DFT results

an extra Ti atom in amorphous Si3N4, charge +1, Fermi level at mid-gap, mean over cells' lowest sites
functional: DD-PBE0 on r²SCAN geometries
remark: not checked against measurements; a learned potential made the glass; the guest binds to a flaw of the glass in some cells
solution energy (against a free Ti atom): -4.84 eV

amorphous mixed oxide of indium, gallium and zinc in the atomic proportions 1:3:6, O atom (neighbours Zn at 1.88 Å (which has 3 O), Ga at 1.94 Å (4 O), Zn at 2.04 Å (4 O), Zn at 2.22 Å (4 O); 2.75 Å from the defect) at an O vacancy (charge +2; the missing O was bonded to 4 Zn; nearest metals Zn at 2.1 Å, Zn at 2.6 Å, Zn at 2.8 Å, Zn at 2.9 Å and Ga at 3.5 Å), 1 eV smearing, energy calibration from the experimental ZnO peak position
functional: r²SCAN with a full core hole
remark: such values missed their lab check; a learned potential made the glass
onset of the O K-edge absorption (where the cross-section reaches 0.25 Mb): 532.22 eV
centroid of the O K-edge absorption (over 528 to 548 eV): 538.45 eV
peak energy of the O K-edge absorption (1st of 3 peaks): 534.6 eV
peak energy of the O K-edge absorption (2nd of 3 peaks): 538.0 eV
peak energy of the O K-edge absorption (3rd of 3 peaks): 544.2 eV